DFT results

Crystal	Space group	Case	Method	Remark	Result
quartz (silica)	No. 154	pair made of a carbon dopant on an oxygen site and a carbon dopant on an oxygen site, charge -1, C1 symmetry, atom: the other of the defect's two C, with 1 C and 2 Si as neighbours	r2SCAN	-	largest eigenvalue of the on-site force-constant matrix (all other atoms held fixed) 40.6 eV/Å²; intermediate principal value of the onsite force-constant tensor Φii (all other atoms clamped) 32.6 eV/Å²; on-site force constant along the softest direction (all other atoms fixed) 7.51 eV/Å²
diamond cubic silicon	No. 227	pair made of an interstitial fluorine atom and an interstitial carbon atom, charge 0, Cs symmetry, atom: the defect's F, with 1 Si as neighbours	r2SCAN	-	largest eigenvalue of the on-site force-constant matrix (all other atoms held fixed) 24.4 eV/Å²; intermediate principal value of the onsite force-constant tensor Φii (all other atoms clamped) 5.16 eV/Å²; on-site force constant along the softest direction (all other atoms fixed) 3.90 eV/Å²
theta-Al2O3	C2/m	F on O's site next to interstitial H, charge 0, at a 3-fold site of O, C1 symmetry, atom: the defect's F, with 3 Al and 1 H as neighbours	r2SCAN	-	largest eigenvalue of the on-site force-constant matrix (all other atoms held fixed) 16.8 eV/Å²; intermediate principal value of the onsite force-constant tensor Φii (all other atoms clamped) 7.15 eV/Å²; on-site force constant along the softest direction (all other atoms fixed) 4.60 eV/Å²
monoclinic hafnium oxide	No. 14	pair made of a silicon dopant on a hafnium site and a carbon dopant on an oxygen site, charge +4, at a 3-fold site of O, C1 symmetry, atom: the defect's Si, with 4 O and 1 C as neighbours	r2SCAN	-	largest eigenvalue of the on-site force-constant matrix (all other atoms held fixed) 42.6 eV/Å²; intermediate principal value of the onsite force-constant tensor Φii (all other atoms clamped) 29.2 eV/Å²; on-site force constant along the softest direction (all other atoms fixed) 23.3 eV/Å²
4H-silicon carbide	-	pair made of an interstitial nitrogen atom and a phosphorus dopant on a silicon site, 4H polytype, charge 0, Cs symmetry, atom: the defect's N, with 1 C, 1 P and 1 Si as neighbours	r2SCAN	-	largest eigenvalue of the on-site force-constant matrix (all other atoms held fixed) 73.2 eV/Å²; intermediate principal value of the onsite force-constant tensor Φii (all other atoms clamped) 25.7 eV/Å²; on-site force constant along the softest direction (all other atoms fixed) 4.30 eV/Å²
beta-silicon nitride	No. 176	pair made of a phosphorus dopant on a silicon site and a hafnium dopant on a silicon site, charge -1, C1 but nearly Cs symmetry, atom: the defect's P, with 3 N and 2 Si as neighbours	r2SCAN	the structure may be metastable in r2SCAN	largest eigenvalue of the on-site force-constant matrix (all other atoms held fixed) 46.5 eV/Å²; intermediate principal value of the onsite force-constant tensor Φii (all other atoms clamped) 32.8 eV/Å²; on-site force constant along the softest direction (all other atoms fixed) 20.7 eV/Å²
B1 magnesium oxide	-	pair made of a boron dopant on a magnesium site and a boron dopant on a magnesium site, charge 0, C2 symmetry, atom: one of the defect's two B, with 3 O, 1 B and 3 Mg as neighbours	r2SCAN	the structure may be metastable in r2SCAN	largest eigenvalue of the on-site force-constant matrix (all other atoms held fixed) 47.3 eV/Å²; intermediate principal value of the onsite force-constant tensor Φii (all other atoms clamped) 19.5 eV/Å²; on-site force constant along the softest direction (all other atoms fixed) 14.1 eV/Å²
InGaZnO4	P2/m	interstitial H next to interstitial O, Ga and Zn ordered in rows, charge -1, C1 but nearly Cs symmetry, atom: the defect's H, with 1 O as neighbours	r2SCAN	the defect has a further local mode, which wasn't calculated	largest eigenvalue of the on-site force-constant matrix (all other atoms held fixed) 50.4 eV/Å²; intermediate principal value of the onsite force-constant tensor Φii (all other atoms clamped) 2.35 eV/Å²; on-site force constant along the softest direction (all other atoms fixed) 1.58 eV/Å²; harmonic ZPE(H) − ZPE(D) 91 meV
hafnium silicate	No. 141	pair made of a silicon monovacancy and a fluorine dopant on an oxygen site, charge -3, Cs symmetry, atom: the defect's F, with 2 Hf and 1 O as neighbours	r2SCAN	-	largest eigenvalue of the on-site force-constant matrix (all other atoms held fixed) 17.1 eV/Å²; intermediate principal value of the onsite force-constant tensor Φii (all other atoms clamped) 8.43 eV/Å²; on-site force constant along the softest direction (all other atoms fixed) 2.46 eV/Å²
wurtzite gallium nitride	No. 186	nitrogen self-interstitial, charge +2, C1 but nearly Cs symmetry, atom: the defect's N, with 1 N and 2 Ga as neighbours	r2SCAN	-	largest eigenvalue of the on-site force-constant matrix (all other atoms held fixed) 84.9 eV/Å²; intermediate principal value of the onsite force-constant tensor Φii (all other atoms clamped) 7.62 eV/Å²; on-site force constant along the softest direction (all other atoms fixed) 2.03 eV/Å²